Calculated properties

DFT-PBE run on Rh2Co4Ni [Imm2], (100) surface, 6.5 Å film finished: electron work function = 4.48 eV
DFT-PBE run on LaCuGe [P63/mmc], (11-20) surface, 8.6 Å film (remark: doubtful) finished: DOS near EF (about ±0.2 eV) = 0.450 states/eV per atom
WC run on tetragonal InN2Sc [#123], (110) slab, film 6.8 angstroms in thickness finished: electron work function = 3.86 eV
PET-OMat-S (machine-learned potential) run on cubic AuLi3 [#225], Au_Li⁰ defect (next to 4 Au and 4 Li), Au-rich environment, 32 atoms per supercell finished: ΔEf = -1.16 eV
PET-OMat-S (machine-learned potential) run on orthorhombic silicon (Si) [#63], V_Si⁰ defect (site 2 of 2), referenced to the elemental phases, 32 atoms per supercell, biaxial ε∥ = +1% in (11-20) finished: ΔEf = 3.29 eV
DFT-PBE run on tetragonal cesium superoxide, (100) slab, film 8.9 angstroms in thickness finished: surface energy per unit area = 0.18 J/m2
DFT-PBEsol run on trigonal AlInN3Sc [#156], (11-20) slab, film 9.4 angstroms in thickness finished: ionization energy = 4.24 eV
DFT-PBEsol run on tetragonal Al2GaInN4 [#111] finished: calculated widest gap in the density of states around EF = 1.890 eV, calculated occupied-unoccupied gap = 1.890 eV